First-principles data

r2SCAN, from the Fermi surface run on LuNiAl2 in Cmcm, orthorhombic finished: average plasma frequency ωp = 4.19 eV
DD-r2SCANH with spin-orbit coupling run on Na2Se2O7 in P-1, triclinic finished: DD-r2SCANH minimum direct gap minus fundamental gap = 0.10 eV